{"formula": "AlB2-type HfB2", "xc": "rev-vdW-DF2", "density of states within about 0.2 eV of the Fermi level [states/eV per atom]": 0.099}
{"formula": "trigonal VWSe2Te2", "sg": "P3m1", "case": "on the lattice of TaWSe2Te2", "xc": "DFT-r2SCAN", "density of states within about 0.2 eV of the Fermi level [states/eV per atom]": 0.124, "spin polarisation near the Fermi level [%]": 73.10, "largest spin moment on one atom [μB]": 1.209}